Calculated properties

the reaction CH3CH(CH3)OH* → CH3C(CH3)OH* + H* on Ir(111) precovered with 2.9 CH2CHCH2 per nm², 1.03 nm² cell; harmonic transition-state theory on RPBE//rev-vdW-DF2 (remark: the layer rearranges into a higher form than its reference, and a lower one may exist; may be too fast, as any rise to the separated fragments isn't counted; the reactant is unbound in this method, so this means little); log10 of the forward rate constant in s⁻¹ (200 °C): 0.2; log10 of the forward rate constant in s⁻¹ (300 °C): 2.5; log10 of the forward rate constant in s⁻¹ (400 °C): 4.0
reaction Ru(acac)3* → Ru(CH3C(O)CHC(CH2)O)(acac)2* + H* on Ru(0001) precovered with 23.9 B per nm², 1.59 nm² cell, acac: acetylacetonate; harmonic transition-state theory on rev-vdW-DF2 (remark: this method missed its lab check on clean surfaces' barriers; the surface itself rearranges; the layer rearranges into a lower form than its reference; the search may have missed a lower arrangement of the layer; may be too fast, as any rise to the separated fragments isn't counted); log10 of the forward rate constant in s⁻¹ (200 °C): 1.6; log10 of the forward rate constant in s⁻¹ (300 °C): 3.6; log10 of the forward rate constant in s⁻¹ (400 °C): 5.0; log10 of the reaction probability per collision from the gas (300 °C): -2.3
reaction Rh(MeCp)(chd)* → Rh(MeCp)* + chd* on Rh(211) precovered with 7.9 O per nm², 1.78 nm² cell, chd: 1,3-cyclohexadiene; harmonic transition-state theory on optB88-vdW//rev-vdW-DF2 (remark: the same calculation in rev-vdW-DF2 missed its lab check on clean surfaces' barriers; the layer rearranges into a higher form than its reference, and a lower one may exist; an adsorbate's ring lies on the surface, and has nearly left its metal; the barrier may be too high, as the path starts above the reactants' lowest state; the surface itself rearranges; may be too fast, as any rise to the separated fragments isn't counted); log10 of the forward rate constant in s⁻¹ (200 °C): 4.2; log10 of the forward rate constant in s⁻¹ (300 °C): 5.6; log10 of the forward rate constant in s⁻¹ (400 °C): 6.6
decomposition CH3CH* → CH3* + CH* on Si/Ti-terminated C54-structured TiSi2(131) (axes a < b < c); harmonic transition-state theory on optB88-vdW//rev-vdW-DF2 (remark: the same calculation in rev-vdW-DF2 missed its lab check on barriers); log10 of the forward rate constant in s⁻¹ (200 °C): 0.5; log10 of the forward rate constant in s⁻¹ (300 °C): 2.8; log10 of the forward rate constant in s⁻¹ (400 °C): 4.4; log10 of the backward rate constant in s⁻¹ (300 °C, per site at unit coverages): 2.5
the reaction CH3CH(CH3)N* → CH3C(CH3)N* + H* on Al/Cu-terminated η2-CuAl(001) (axes b < c < a); harmonic transition-state theory on rev-vdW-DF2 (remark: this method missed its lab check on barriers); log10 of the forward rate constant in s⁻¹ (200 °C): 12.8; log10 of the forward rate constant in s⁻¹ (300 °C): 12.7; log10 of the forward rate constant in s⁻¹ (400 °C): 12.7; log10 of the backward rate constant in s⁻¹ (300 °C, per site at unit coverages): 8.6
decomposition of SiH2I2* to SiH2I* + I* over Co/Si-terminated CoSi(100) in the presence of coadsorbed CO (3.4 nm⁻²), lateral cell area: 1.17 nm²; harmonic transition-state theory on optB88-vdW//rev-vdW-DF2 (remark: the same calculation in rev-vdW-DF2 missed its lab check on clean surfaces' barriers; an adsorbed state may be short-lived); log10 of the forward rate constant in s⁻¹ (200 °C): 8.1; log10 of the forward rate constant in s⁻¹ (300 °C): 8.9; log10 of the forward rate constant in s⁻¹ (400 °C): 9.4
the reaction MoO2I2* + Zn* → MoO2I* + ZnI* on Mo(110) precovered with 14.3 Zn per nm², 1.12 nm² cell; harmonic transition-state theory on rev-vdW-DF2 (remark: this method missed its lab check on clean surfaces' barriers; an adsorbed state may be short-lived; it may split as it lands; no saddle, as the path falls straight to the products; may be too fast, as any rise to the separated fragments isn't counted); log10 of the forward rate constant in s⁻¹ (200 °C, per site at unit coverages): 12.7; log10 of the forward rate constant in s⁻¹ (300 °C, per site at unit coverages): 12.8; log10 of the forward rate constant in s⁻¹ (400 °C, per site at unit coverages): 12.8
decomposition of Ni(CH2CHCH2)2* to Ni(CH2CHCH2)(CH2CHCH)* + H* over Al/Ni-terminated NiAl(110) in the presence of coadsorbed C2H5 (5.3 nm⁻²), lateral cell area: 0.94 nm²; harmonic transition-state theory on rev-vdW-DF2 (remark: this method missed its lab check on clean surfaces' barriers; the layer has a lower arrangement that the search missed; the layer rearranges into a higher form than its reference, and a lower one may exist; may be too fast, as any rise to the separated fragments isn't counted); log10 of the forward rate constant in s⁻¹ (200 °C): -4.8; log10 of the forward rate constant in s⁻¹ (300 °C): -2.0; log10 of the forward rate constant in s⁻¹ (400 °C): 0.1; log10 of the reaction probability per collision from the gas (300 °C, if the layer doesn't block it): -14.6
reaction CH3N(CH2)CH3* → CH3N(CH)CH3* + H* on Al-terminated D023-ZrAl3(110); harmonic transition-state theory on rev-vdW-DF2 (remark: this method missed its lab check on barriers); log10 of the forward rate constant in s⁻¹ (200 °C): 0.4; log10 of the forward rate constant in s⁻¹ (300 °C): 2.6; log10 of the forward rate constant in s⁻¹ (400 °C): 4.1; log10 of the backward rate constant in s⁻¹ (300 °C, per site at unit coverages): 8.3
elementary step MoOCl4(ads) + Si(ads) → MoOCl3(ads) + SiCl(ads) on Si-terminated Mo3Si(110) at a precoverage of 8.9 Si nm⁻², lateral cell area: 1.35 nm²; harmonic transition-state theory on optB88-vdW//rev-vdW-DF2 (remark: the same calculation in rev-vdW-DF2 missed its lab check on clean surfaces' barriers; an adsorbed state may be short-lived; it may split as it lands; only an estimate, as no saddle converged; may be too fast, as any rise to the separated fragments isn't counted); log10 of the forward rate constant in s⁻¹ (200 °C, per site at unit coverages): 12.1; log10 of the forward rate constant in s⁻¹ (300 °C, per site at unit coverages): 12.3; log10 of the forward rate constant in s⁻¹ (400 °C, per site at unit coverages): 12.5
the reaction cyclo[C(CH3)(SiCl2)CHCHCHCH]* → cyclo[C(CH3)(SiCl)CHCHCHCH]* + Cl* on Si-terminated HfSi(210) (axes b < c < a); harmonic transition-state theory on rev-vdW-DF2 (remark: this method missed its lab check on barriers); log10 of the forward rate constant in s⁻¹ (200 °C): 13.0; log10 of the forward rate constant in s⁻¹ (300 °C): 13.1; log10 of the forward rate constant in s⁻¹ (400 °C): 13.1; log10 of the backward rate constant in s⁻¹ (300 °C, per site at unit coverages): 7.6
Al(CH3)3_ad → Al(CH3)2_ad + CH3_ad on Cl-precovered RuAl(100) (Al-term., 5.6 Cl_ad/nm²), lateral cell area: 1.07 nm²; harmonic transition-state theory on RPBE//rev-vdW-DF2 (remark: the search may have missed a lower arrangement of the layer); log10 of the forward rate constant in s⁻¹ (200 °C): 9.4; log10 of the forward rate constant in s⁻¹ (300 °C): 10.2; log10 of the forward rate constant in s⁻¹ (400 °C): 10.9; log10 of the backward rate constant in s⁻¹ (300 °C, per site at unit coverages): 5.3; log10 of the reaction probability per collision from the gas (300 °C, if the layer doesn't block it): -10.8